First-principles data

We ran r2SCAN+rVV10 on cubic AgAt (space group F-43m, #216) and found that its relative total energy ΔE of the NaCl-type polymorph is -27 meV/atom. When zinc-blende GeSi (space group F-43m) is calculated with DFT (r2SCAN), the relative total energy ΔE of the NaCl-type polymorph is 442 meV/atom.